Simulation summary

compound	symmetry	functional	remark	E_form [eV per atom]
tetragonal RhCo2Pt intermetallic	No. 119	GGA-PBEsol	-	0.0
orthorhombic LaYO3	-	r²SCAN	doubtful: it includes the strain energy of another functional's geometry	-3.8
tetragonal Al4PAs2Sb	No. 82	r²SCAN	-	-0.5
Pd5Zn4Al	P4/mmm	r²SCAN	-	-0.7
Ag2CdGeTe4	I-4	PET-OMat-S (machine-learned potential)	-	-0.2
cubic MgZnPt6 intermetallic	No. 225	MS2	-	-0.5
rhombohedral TlInB2O6	No. 148	DFT-LDA	doubtful: it includes the strain energy of another functional's geometry	-2.0
monoclinic silver indium gallium telluride AgInGa4Te8	No. 5	HSE	doubtful: it includes the strain energy of another functional's geometry	-0.4
trigonal radium strontium cadmium arsenide RaSr2Cd6As6	No. 162	r²SCAN	-	-0.8
trigonal KLi2AcBi2 intermetallic	No. 164	PET-OMat-S (machine-learned potential)	-	-0.7
tetragonal VMoNi12Ga2 intermetallic	No. 139	r²SCAN	-	-0.2
trigonal Ga2BP3	No. 156	PET-OMat-S (machine-learned potential)	-	-0.2
Ge2SeTe	R3m	vdW-DF-cx	doubtful: it includes the strain energy of another functional's geometry	-0.2
tetragonal cesium silver bromide CsAgBr2	No. 129	r²SCAN	-	-1.4
triclinic Ir4P5N3	No. 1	AM05	doubtful: it includes the strain energy of another functional's geometry	-0.3
tetragonal lead palladium oxide Pb3PdO4	No. 139	MACE-MPA-0 (machine-learned potential)	-	-0.9